First-principles data

Li2Bi2SeS [Pm] / BLYP (remark: doubtful: it includes the strain energy of another functional's geometry) / energy relative to the composition-weighted average of LiBiS and LiBiSe in their P21/m forms: 2.764 meV per atom
Li<sub>4</sub>Bi<sub>4</sub>Se<sub>3</sub>S [Cm, monoclinic] / ωB97X (remark: doubtful: it includes the strain energy of another functional's geometry) / energy relative to the composition-weighted average of LiBiS and LiBiSe in their P21/m forms: 1.208 meV per atom